Within HSE06 ΔSCF on r2SCAN geometries, a Zn atom (neighbours O at 1.83, 1.88 and 1.94 Å; nearest metal Zn at 2.87 Å) in a-GaZnO (Ga:Zn = 1:2) (defect-free, melt-quenched sample 4) (remark: not checked against measurements; a learned potential made the glass) is found to have a Zn 2p core-level binding energy shift relative to the Zn average in the defect-free film of 0.36 eV. Beryllium incorporated on the silicon sublattice paired with aluminum incorporated on the silicon sublattice in 4H-silicon carbide (4H polytype, charge 0, spin 1/2, on the hexagonal site of Si and the quasi-cubic site of Si, about Cs symmetry, nucleus: Al with 4 C at 1.95 to 2.08 Å, part of the defect, 4.46 Å from the atom with the most spin) was studied in HSE06 (remark: the ground state is unsure; may be spin-contaminated), where its quadrupole coupling constant CQ(²⁷Al) equals 12.0 MHz, its electric field gradient asymmetry parameter equals 0.34, its Voronoi atomic spin population ρ equals -0.030 electrons, its Ns↑ − Ns↓ in the atom's PAW sphere equals 0.002 electrons, its p-orbital spin population in the atom's PAW sphere equals -0.018 electrons and its d contribution to the site's PAW-sphere spin magnetisation equals -0.007 electrons. Within rev-vdW-DF2, an ordered monolayer of the phosphonic acid C11H25O4P (R-PO(OH)2 → RPO3H* + ½ H2, R = 11-hydroxyundecyl) on bare Al(111) surface (surface density 4.84 molecules per nm², 1 in each cell) (remark: not checked against measurements; a thicker slab binds a little more weakly) is found to have a SAM formation energy per molecule vs the unfunctionalized surface and gas-phase precursor (negative if exothermic) of -3.33 eV and a reaction energy per unit area relative to the uncoated surface and gas-phase molecules (negative = favorable) of -16.1 eV/nm². an O vacancy with added NH near the interface of amorphous ZrO2 on amorphous Al2O3 (0.1 Å into the amorphous Al2O3 from interface 1) was studied in HISS (remark: one site in one model; the same calculation in HSE06 missed its lab check), where its trap energy ET − EV for the +2/0 transition, with respect to the a-ZrO2 valence band equals 2.12 eV. An interstitial hydrogen atom paired with scandium incorporated on the aluminum sublattice in aluminum nitride (net magnetization 1 μB (q = 0), 0 μB (q = -1)) was studied in r2SCAN (remark: one charge is never the lowest (negative U); such values missed their lab check), where its free-to-bound emission linewidth at 0 K (electron capture in charge state 0) equals 0.71 eV and its FWHM at 0 K of the luminescence from hole capture by a centre of charge -1 equals 0.53 eV. Within DD-RSH-CAM, an interstitial gold atom in AsGeSe (Pnna) (remark: this charge state isn't settled) is found to have a distance between Au and its nearest neighbor Se in the -2 charge state of 2.42 angstrom. the HBr* → Br* + H* elementary step on the (112) facet of tetragonal MoSi2 (Si termination, 6.5 Br/nm² precoverage) (surface cell area 1.24 nm²) was studied in harmonic transition-state theory on r2SCAN+rVV10//rev-vdW-DF2 (remark: the same calculation in rev-vdW-DF2 missed its lab check on clean surfaces' barriers; the layer has a lower arrangement that the search missed; the surface itself rearranges), where its decadic logarithm of the reactive sticking coefficient at 300 °C in the absence of blocking by the layer equals -2.4. A Sb atom (in C2H6OSSb; bonded to O and S, and to O of the surface) of the adsorbed product of the step O-Sb(OEt)2* + H2S → O-Sb(OEt)(SH)* + EtOH (earlier: Sb(OEt)3 binds at O-H and loses OEt as EtOH) on α-cristobalite SiO2(101) with 4.9 single silanols per nm² (coverage 0.61 per nm²) was studied in r2SCAN ΔSCF on r2SCAN+rVV10 geometries (remark: not checked against measurements; the product may have lower forms; less sure, as electrons probably drifted into a level that the hole pulls down), where its core-level Sb 3d5/2 binding-energy shift (relative to Sb bonded to 3 O in gaseous Sb(OEt)3) equals 0.32 eV and its final-state (screening) part of the Sb 3d5/2 shift (relative to Sb bonded to 3 O in gaseous Sb(OEt)3) equals -0.72 eV. Within HSE06, tellurium incorporated on the arsenic sublattice paired with oxygen incorporated on the arsenic sublattice in gallium arsenide (charge +1, spin 1/2, about C1 symmetry, nucleus: Ga with 1 O at 1.97 Å, 2 As at 2.44 to 2.48 Å and 1 Te at 2.74 Å, 3.84 Å from the atom with the most spin) (remark: this charge is never the stable one; the isotropic part lacks core polarization) is found to have an A_iso(⁶⁹Ga) of 122 MHz and a ⁶⁹Ga anisotropic hyperfine parameter b (A∥ = a + 2b) of 3.67 MHz. Within r2SCAN+rVV10, the reaction Si-O + CH3OH → Si-OCH3 + H-O of one molecule with one Si-O bond in BPSG oxide with atomic ratios B/Si = 3/14 and P/Si = 2/14 (simulation cell Si28B6P4O75) (at one 1.64 Å bond picked for a low product, with the attacked Si bonded to 4 O, and the leaving O to 1 P and 1 Si at an angle of 137° to the bond, with the molecule beside it, before it reacts) (remark: the glass is a bond-switching model) is found to have a leaving-group distance d(Si–O_lg) at the attacked Si of 1.63 angstrom, a Si–O_mol distance at the attacked Si of 5.04 angstrom, a distance of the transferred hydrogen atom from the molecule's oxygen atom of 0.97 angstrom and a distance between the leaving O and the transferred H of 3.85 angstrom. Within r2SCAN with HSE06 band edges, carbon incorporated on the oxygen sublattice in ceria (CeO2) (Fm-3m) (growth conditions chosen to minimise the dopant's formation energy, chemical potentials of 0 eV (C) and -3.28 eV (O) referenced to the elements) (remark: an unsure finite-size correction; not checked against measurements) is found to have a formation energy E_f of the defect with charge +6 for a Fermi level at the top of the valence band of -11.58 eV and a defect formation energy at mid-gap of -0.69 eV. Interstitial nitrogen paired with tin incorporated on the gallium sublattice in gallium nitride (charge 0, C1 but nearly Cs symmetry, local vibrational mode: the highest of 4) was studied in HSE06 at r2SCAN's lattice, where its harm. freq. equals 1035 cm⁻¹. gaseous THF (name: tetrahydrofuran) was studied in binary-encounter-Bethe (BEB) theory on G0W0 levels//ωB97X-D3(BJ) (remark: this method missed its lab check), where its peak electron-impact total ionization cross section (TICS) equals 12.6 Å². [Hf(C4H3O5)(OH)(H2O)3] in aqueous solution (distorted capped octahedral, singlet, ligand bound by 1 alcohol O and 2 carboxyl O; ligand, in any protonation state: L-malate) was studied in ωB97M-V/SMD//B3LYP-D4 with no outer waters, where its Hf charge in Knizia's intrinsic atomic orbital scheme equals 1.74 e, its intrinsic atomic orbital charge on the L-malate ligand equals -1.88 e, its mean IAO charge of the aqua ligands equals 0.21 e, its IAO partial charge of the OH ligand equals -0.49 e and its intrinsic atomic orbital (IAO) charge of the most positive hydrogen equals 0.447 e. Within r2SCAN+rVV10, a Hf atom (in C6H18HfN3; bonded to 3 N, and to Ta of the surface) of the adsorbed product of the step Hf(NMe2)4 → Hf(NMe2)3* + NMe2* on bare Ta(110) (coverage 0.81 per nm²) (remark: the product may have lower forms) is found to have a minimum Hf–N bond length of 2.03 angstrom, a longest Hf–N bond of 2.16 angstrom, a length of the Hf-Ta bond to the substrate of 2.85 angstrom and a z coordinate relative to the highest non-hydrogen atom of the slab without adsorbate of 2.6 angstrom. Within r2SCAN+rVV10, Nb_5/hydroxylated α-Al2O3(0001) with 15.3 μ-OH per nm² (most stable structure located, not reacted with the substrate) (remark: this method missed its lab check; rests on an intact structure that is metastable against reacting with the surface) is found to have an average adatom–adatom binding energy per atom of the cluster, isolated-adatom reference (positive = attractive) of 2.56 eV, an energy per atom above the bulk-metal reference of 2.74 eV, an E_bind per atom, free-atom reference (positive = stable) of 4.02 eV and a reaction energy for dissociation into adsorbed fragments of 3 and 2 atoms of 4.85 eV. Magnesium incorporated on the zirconium sublattice paired with carbon incorporated on the oxygen sublattice in monoclinic zirconia (P21/c) (charge 0, spin 1, on the O site with 3 Zr at a mean 2.09 Å, about C1 symmetry, nucleus: C with 1 O at 1.32 Å, 3 Zr at 2.36 to 2.71 Å and 1 Mg at 2.40 Å, part of the defect and with the most spin) was studied in DD-PBE0 on HSE06 geometries, where its isotropic ¹³C hyperfine coupling constant equals 45.1 MHz, its dipolar part of the ¹³C hyperfine interaction, (A∥ − A_iso)/2 equals -30.0 MHz and its Voronoi atomic spin population ρ equals 1.185 electrons. Within PBEsol, Pd_3 cluster adsorbed on Ir(111) (most stable structure located, not reacted with the substrate) (remark: the same calculation in r2SCAN+rVV10 missed its lab check) is found to have an average adatom–adatom binding energy per atom of the cluster, isolated-adatom reference (positive = attractive) of 0.21 eV, a reaction energy for cluster(N) → cluster(N−1) + isolated adatom, all adsorbed of 0.42 eV, an energy per atom above the bulk-metal reference of 0.27 eV and an E_bind per atom, free-atom reference (positive = stable) of 4.18 eV. A Ga atom (neighbours O at 1.85, 1.85 and 1.92 Å; H at 1.54 Å; nearest metal Ga at 3.08 Å; 1.54 Å from the defect) at an O vacancy holding two H (charge 0; as two H on metals; the missing O was bonded to 2 Ga and 1 Zn; nearest metals Ga at 1.7 Å, Ga at 2.9 Å, Ga at 3.1 Å, Zn at 3.6 Å and Ga at 3.7 Å) in a-GaZnO (Ga:Zn = 1:1) was studied in r2SCAN (remark: such values missed their lab check; a learned potential made the glass; includes a lasting rearrangement of the glass), where its ⁷¹Ga quadrupolar coupling constant C_Q equals -28.8 MHz and its quadrupolar asymmetry parameter ηQ equals 0.68. Within r2SCAN, Zr at the Σ5 (001) twist grain boundary in fcc Cu (substituting for Cu 1.1 Å from the boundary plane, one solute atom per 0.64 nm²) (remark: this method missed its lab check; may depend strongly on the coverage) is found to have an energy change on moving the solute from a substitutional site in bulk Cu to the segregation site of -0.59 eV. An O atom (neighbours Ga at 1.90 Å (which has 5 O), Ga at 2.01 Å (5 O), In at 2.17 Å (6 O), Ga at 2.19 Å (5 O); 2.4 Å from the defect) at an O vacancy (charge +2; the missing O was bonded to 1 In and 2 Ga; nearest metals In at 2.1 Å, Ga at 2.3 Å, Ga at 2.5 Å, Ga at 2.6 Å and Ga at 3.5 Å) in a-InGaZnO (In:Ga:Zn = 2:3:1) (1 eV line broadening, absolute energy scale set by the measured peak of ZnO) was studied in LAK with a full core hole on r2SCAN geometries (remark: such values missed their lab check; a learned potential made the glass), where its O K-edge absorption onset at a cross section of 0.25 Mb equals 532.28 eV, its center of gravity of the O K-edge absorption from 528 to 548 eV equals 538.72 eV, its O K-edge NEXAFS peak position (1st of 2) equals 534.8 eV and its E_peak (O K-edge XAS, 2nd of 2 peaks) equals 540.9 eV. W growth on W(110) by thermal ALD, half-cycle A: WOF4, half-cycle B: CH3OH (doses: 10 Pa for 2 s then 100 Pa for 10 s, with 5 s purges) was studied in a mean-field microkinetic model on RPBE//rev-vdW-DF2 (worse than guessing on published processes) (remark: this model missed its lab check; saturation is unsure, as dense layers rebuild the surface; no growth of W; that may be false, as this functional puts deposition too far uphill), where its net number of W atoms deposited per unit area per cycle at 100 °C equals 0.00 atoms/nm², its net number of W atoms deposited per unit area per cycle at 200 °C equals 0.00 atoms/nm² and its net number of W atoms deposited per unit area per cycle at 300 °C equals 0.00 atoms/nm². Within r2SCAN, an In atom (bonded to 5 O; 3.64 Å from the defect) at an O vacancy holding two H (charge 0; as two H on metals; the missing O was bonded to 1 In, 1 Ga and 2 Zn; nearest metals Ga at 1.6 Å, Zn at 1.9 Å, In at 2.5 Å, Zn at 2.7 Å and Zn at 3.4 Å) in a-InGaZnO (In:Ga:Zn = 4:2:3) (remark: such values missed their lab check, which had only other elements; a learned potential made the glass) is found to have a nuclear quadrupole interaction constant C_Q(¹¹⁵In) of 230 MHz and a quadrupolar asymmetry parameter ηQ of 0.42. the reaction Ti(cyclo[CCHCHCHCH])(CH3)2(Cp)* → Ti(CH3)2(Cp)* + cyclo[CCHCHCHCH]* on Si/Ti-terminated C54-TiSi2(131) (axes a < b < c) was studied in RPBE//rev-vdW-DF2 (remark: this method puts whole depositions too far uphill; an adsorbate's ring lies on the surface, and has nearly left its metal), where its ΔE of reaction with adsorbates at infinite separation equals -1.85 eV. (Zn, Si)-codoped w-GaN with Zn on 8.33% and Si on 8.33% of cation sites ((0001) layer under equibiaxial strain of 0%, one Ga40Zn4Si4N48 special quasi-random cell, domain-wall-free polarity inversion through the h-BN-like layered structure) was studied in LDA (remark: the same calculation in r2SCAN+rVV10 missed its lab check; real films switch at far lower fields), where its intrinsic switching field from the maximum slope of the energy path, forward equals 45.1 MV/cm and its intrinsic coercive field from max. dE/dP along the path, backward switching equals 44.2 MV/cm. Within ωB97M-V/SMD//B3LYP-D4, the aqueous oxidation of the Si-Si bond of SiH3-SiH3 (a cluster model of silicon) by Br2 (3 further explicit waters, etchant at 1 mol/L, one-step oxidation) (remark: this method missed its lab check; the change with temperature is unreliable) is found to have a Gibbs free energy barrier at 80 °C (largest rise from the reactants or any preceding minimum) of 99.3 kJ mol⁻¹ and a base-10 logarithm of the per-bond Eyring rate in s⁻¹ at 80 °C and an etchant concentration of 1 mol L⁻¹ of -1.8. Iridium incorporated on the zinc sublattice in zinc oxide (charge 0, spin 3/2, about C3v symmetry, nucleus: Ir with 4 O at 2.13 to 2.15 Å, part of the defect and with the most spin) was studied in HSE06 (remark: transition-metal guests' couplings missed their lab check; much of the isotropic part may be the PAW potential's error; the PAW potential made test molecules' isotropic parts too large; the orbital term is left out, and may be large; the isotropic part lacks core polarization; in a test radical the isotropic part was over 25% off the all-electron value), where its ¹⁹³Ir isotropic hyperfine parameter a equals -95.0 MHz. Phosphorus incorporated on the silicon sublattice paired with nitrogen incorporated on the oxygen sublattice in zircon-type ZrSiO4 (in the q = 0 charge state) was studied in r2SCAN, where its QTAIM charge of a single O atom 1.9 Å away from the defect centre equals -1.48 e, its avg. Bader charge (2 O sites, 2.1 Å from defect center) equals -1.48 e, its QTAIM charge of a single Zr atom 2.5 Å away from the defect centre equals 2.71 e, its QTAIM charge of a single Zr atom 2.8 Å away from the defect centre equals 2.71 e, its avg. Bader charge (2 O sites, 3.0 Å from defect center) equals -1.49 e and its avg. Bader charge (2 O sites, 3.1 Å from defect center) equals -1.49 e. Within rev-vdW-DF2, an ordered monolayer of the alcohol C18H38O (R-OH → RO* + ½ H2, R = octadecyl) on bare RuAl(110) surface (surface density 3.99 molecules per nm², 1 in each cell) (remark: not checked against measurements; r2SCAN+rVV10's magnetism here may be an artefact) is found to have a SAM formation energy per molecule vs the unfunctionalized surface and gas-phase precursor (negative if exothermic) of -2.55 eV, a reaction energy per unit area relative to the uncoated surface and gas-phase molecules (negative = favorable) of -10.2 eV/nm² and a bare-substrate work function of 5.03 eV. Within r2SCAN+rVV10 on rev-vdW-DF2 geometries, an ordered monolayer of the sulfonic acid C10H5F17O3S (R-SO3H → RSO3* + H*, R = 1H,1H,2H,2H-perfluorodecyl, H* on a surface anion) on clean rutile SnO2 (110) surface (surface density 2.33 molecules per nm², 1 in each cell) (remark: not checked against measurements; sensitive to the slab's thickness) is found to have a SAM formation energy per molecule vs the unfunctionalized surface and gas-phase precursor (negative if exothermic) of -4.25 eV. gaseous ScH (name: scandium monohydride) was studied in G0W0@ωB97X-D3(BJ)//ωB97X-D3(BJ) (remark: not checked against measurements; a ground state's spin is unsure; spin-contaminated), where its binding energy of occupied level 1, counted from the highest, with levels of like energy grouped equals 6.2 eV, its binding energy of occupied level 2, counted from the highest, with levels of like energy grouped equals 9.9 eV and its binding energy of occupied level 3, counted from the highest, with levels of like energy grouped equals 38.8 eV. Within LAK on r2SCAN geometries, an O atom (bonded to 1 Ga and 2 Zn; 3.15 Å from the defect) at an O vacancy holding one H (charge -1; as H on metal; the missing O was bonded to 2 In and 2 Zn; nearest metals Zn at 1.8 Å, Zn at 1.9 Å, In at 2.1 Å, In at 2.6 Å and Zn at 3.7 Å) in a-InGaZnO (In:Ga:Zn = 3:1:1) (remark: such values missed their lab check; a learned potential made the glass; it may ionize in a larger cell; metals trap two of the electrons, and in HSE06 such forms are almost never as stable as charge +1) is found to have a NQCC C_Q for ¹⁷O of 4.95 MHz.